Simulation summary

amorphous In-Zn-O with In:Zn = 1:3, O atom (bonded to 1 In and 3 Zn; 3.52 Å from the defect) at an O vacancy with one H 2.1 Å away (charge -1; as H on metal; the missing O was bonded to 2 In and 2 Zn; the metals nearest to the vacant site are Zn at 1.7 Å, In at 2.0 Å, Zn at 2.3 Å, In at 2.6 Å and Zn at 2.6 Å) by r²SCAN (remark: such values missed their lab check; a learned potential made the glass; it may ionize in a larger cell; metals trap two of the electrons, and in HSE06 such forms are almost never as stable as charge +1) -> ¹⁷O C_Q -2.69 MHz, electric-field-gradient (EFG) asymmetry η 0.71
a-InGaZnO (In:Ga:Zn = 2:3:1), O atom (bonded to 1 In and 2 Ga at 1.84 to 2.10 Å) (the higher in coupling of 2 such), melt-quench model no. 4, without defects by r²SCAN (remark: such values missed their lab check; a learned potential made the glass) -> ¹⁷O C_Q 4.60 MHz, electric-field-gradient (EFG) asymmetry η 0.38
a-InGaZnO (In:Ga:Zn = 3:2:1), O atom (bonded to 1 Ga and 2 Zn; 3.19 Å from the defect) at interstitial H (charge -1; as a hydroxyl; nearest metals In at 2.4 Å, Zn at 2.4 Å, In at 2.5 Å, Ga at 2.6 Å and In at 3.1 Å) by r²SCAN (remark: such values missed their lab check; a learned potential made the glass; metals trap two of the electrons, and in HSE06 such forms are almost never as stable as charge +1; the sign means little, as η is near 1) -> ¹⁷O C_Q 4.14 MHz, electric-field-gradient (EFG) asymmetry η 0.98
amorphous In-Ga-Zn oxide (In:Ga:Zn = 5:1:6), O atom (bonded to 3 In and 1 Zn; 3.33 Å from the defect) at interstitial H (charge -1; as H on metal; nearest metals In at 1.8 Å, In at 1.9 Å, In at 2.8 Å, Ga at 3.1 Å and In at 3.5 Å) by r²SCAN (remark: such values missed their lab check; a learned potential made the glass; usually not the lowest form at this charge; includes a lasting rearrangement of the glass; the sign means little, as η is near 1) -> ¹⁷O C_Q 3.23 MHz, electric-field-gradient (EFG) asymmetry η 0.90
amorphous In-Zn-O with In:Zn = 1:2, O atom (bonded to 2 In and 2 Zn; 3.58 Å from the defect) at an O vacancy (charge +2; the missing O was bonded to 1 In and 3 Zn; nearest metals Zn at 1.8 Å, In at 2.5 Å, Zn at 2.5 Å, Zn at 2.6 Å and In at 3.3 Å) by r²SCAN (remark: such values missed their lab check; a learned potential made the glass; includes a lasting rearrangement of the glass) -> ¹⁷O C_Q 2.93 MHz, electric-field-gradient (EFG) asymmetry η 0.41
amorphous In-Ga-O with In:Ga = 1:1, O atom (bonded to 1 In and 2 Ga; 2.57 Å from the defect) at interstitial H (charge -1; as a hydroxyl; nearest metals Ga at 2.3 Å, Ga at 2.5 Å, In at 2.5 Å, In at 3.2 Å and In at 3.2 Å) by HSE06 on r²SCAN geometries (remark: such values missed their lab check; a learned potential made the glass; metals trap two of the electrons, and in HSE06 such forms are almost never as stable as charge +1; includes a lasting rearrangement of the glass) -> ¹⁷O C_Q 5.14 MHz
amorphous Ga-Zn-O with Ga:Zn = 2:1, O atom (bonded to 2 Ga and 1 Zn; 2.56 Å from the defect) at an O vacancy (charge +2; the missing O was bonded to 2 Ga and 1 Zn; nearest metals Zn at 1.7 Å, Ga at 2.2 Å, Ga at 2.6 Å, Ga at 3.1 Å and Zn at 3.1 Å) by LAK on r²SCAN geometries (remark: such values missed their lab check; a learned potential made the glass; includes a lasting rearrangement of the glass) -> ¹⁷O C_Q 5.44 MHz
amorphous In-Zn-O with In:Zn = 1:1, O atom (bonded to 2 In and 2 Zn at 1.98 to 2.24 Å), melt-quench model no. 5, without defects by r²SCAN (remark: such values missed their lab check; a learned potential made the glass) -> ¹⁷O C_Q -4.15 MHz, electric-field-gradient (EFG) asymmetry η 0.49
a-InGaZnO (In:Ga:Zn = 4:1:1), O atom (bonded to 1 In, 1 Ga and 1 Zn; to 2 In, 1 Ga and 1 Zn without the defect; 1.89 Å from the defect) at interstitial H (charge -1; as a hydroxyl; nearest metals In at 2.4 Å, Ga at 2.5 Å, In at 2.5 Å, In at 2.6 Å and Zn at 2.7 Å) by LAK on r²SCAN geometries (remark: such values missed their lab check; a learned potential made the glass; it may ionize in a larger cell; metals trap two of the electrons, and in HSE06 such forms are almost never as stable as charge +1; includes a lasting rearrangement of the glass) -> ¹⁷O C_Q 4.19 MHz
amorphous In-Ga-Zn oxide (In:Ga:Zn = 2:1:3), O atom (bonded to 1 In, 1 Ga and 1 Zn; 3.72 Å from the defect) at an O vacancy holding one H (charge -1; as H on metal; the missing O was bonded to 2 In and 1 Ga; nearest metals Ga at 2.0 Å, In at 2.4 Å, In at 2.4 Å, Zn at 3.1 Å and Ga at 3.1 Å) by r²SCAN (remark: such values missed their lab check; a learned potential made the glass; it may ionize in a larger cell; metals trap two of the electrons, and in HSE06 such forms are almost never as stable as charge +1; includes a lasting rearrangement of the glass) -> ¹⁷O C_Q 4.59 MHz, electric-field-gradient (EFG) asymmetry η 0.13
amorphous In-Zn-O with In:Zn = 2:1, O atom (bonded to 4 In; 3.93 Å from the defect) at interstitial H (charge +1; as a hydroxyl; nearest metals Zn at 2.3 Å, Zn at 2.4 Å, In at 2.7 Å, Zn at 2.9 Å and In at 2.9 Å) by r²SCAN (remark: such values missed their lab check; a learned potential made the glass) -> ¹⁷O C_Q -2.47 MHz, electric-field-gradient (EFG) asymmetry η 0.74
amorphous Ga-Zn-O with Ga:Zn = 1:1, O atom (bonded to 2 Ga and 1 Zn; 2.49 Å from the defect) at interstitial H (charge -1; as H on metal; nearest metals Zn at 1.6 Å, Ga at 2.1 Å, Ga at 2.4 Å, Zn at 3.0 Å and Zn at 3.1 Å) by HSE06 on r²SCAN geometries (remark: such values missed their lab check; a learned potential made the glass; usually not the lowest form at this charge) -> ¹⁷O C_Q 4.98 MHz
a-InGaZnO (In:Ga:Zn = 1:1:4), O atom (bonded to 1 In, 1 Ga and 2 Zn; 3.67 Å from the defect) at an O vacancy holding one H (charge +1; as H on metal; the missing O was bonded to 1 Ga and 2 Zn; nearest metals Ga at 1.8 Å, Zn at 2.1 Å, Zn at 2.8 Å, Zn at 3.2 Å and Zn at 3.3 Å) by r²SCAN (remark: such values missed their lab check; a learned potential made the glass) -> ¹⁷O C_Q 2.90 MHz, electric-field-gradient (EFG) asymmetry η 0.34
amorphous In-Zn-O with In:Zn = 1:5, O atom (bonded to 1 In and 3 Zn; 3.13 Å from the defect) at interstitial H (charge -1; as H on metal; nearest metals Zn at 1.7 Å, Zn at 1.7 Å, Zn at 1.7 Å, Zn at 3.3 Å and Zn at 3.4 Å) by r²SCAN (remark: such values missed their lab check; a learned potential made the glass; usually not the lowest form at this charge) -> ¹⁷O C_Q 1.70 MHz, electric-field-gradient (EFG) asymmetry η 0.55
amorphous In-Zn-O with In:Zn = 5:1, O atom (bonded to 4 In; 3.00 Å from the defect) at interstitial H (charge -1; as a hydroxyl; nearest metals Zn at 2.5 Å, Zn at 2.7 Å, In at 2.8 Å, In at 2.8 Å and In at 2.9 Å) by HSE06 on r²SCAN geometries (remark: such values missed their lab check; a learned potential made the glass; it may ionize in a larger cell; metals trap two of the electrons, and in HSE06 such forms are almost never as stable as charge +1; the sign means little, as η is near 1) -> ¹⁷O C_Q 2.04 MHz
low-density amorphous InGaZnO₄ (4.75 g/cm³), O atom (neighbours Zn at 1.96 Å (which has 4 O), In at 2.28 Å (5 O), In at 2.30 Å (6 O), In at 2.31 Å (3 O); 3.04 Å from the defect) at an O vacancy with one H 3.0 Å away (charge -1; as H on metal; the missing O was bonded to 2 In and 1 Zn; the metals nearest to the vacant site are In at 1.4 Å, In at 2.4 Å, Zn at 2.6 Å, Ga at 3.1 Å and In at 3.7 Å) by HSE06 on r²SCAN geometries (remark: such values missed their lab check; a learned potential made the glass; metals trap two of the electrons, and in HSE06 such forms are almost never as stable as charge +1; the sign means little, as η is near 1) -> ¹⁷O C_Q -2.08 MHz, electric-field-gradient (EFG) asymmetry η 0.90